Simulation summary

Compound	Symmetry	Theory	K-site Vzz [×10²¹ V/m²]	EFG asymmetry parameter η at the K site	Magnitude of the K quadrupole coupling constant [MHz]	Highest K NQR frequency [MHz]	V-site Vzz [×10²¹ V/m²]	EFG asymmetry parameter η at the V site
K₂VF₅	Immm, #71	r²SCAN+U	2.13	0.30	3.10	1.57	-7.56	0.11